Simulation summary

According to rigid-ion Morse (force field), Mg2SnSiO6 (R3) has a volume per atom of 10 A^3/atom.
At the DFT (PBE) level, InGaSb2 (P3m1) (-3% uniaxial strain along [11-20]) shows a calculated band gap of 0.0 eV. Experimentally, unstrained Ga0.5In0.5Sb (alloy, F-43m) has a band gap of 0.43 eV.
At the DFT (PBE) level, CoCu3 (Cmmm) (remark: doubtful: it includes the strain energy of another functional's geometry) shows a formation enthalpy of 0.1 eV atom⁻¹.
At the DFT (PBE) level, alpha-aluminum phosphate (at 5 GPa) shows a calculated band gap of 6.0 eV. Experiment gives AlPO4 (phase not stated) at ambient pressure an optical gap of 8.1 eV.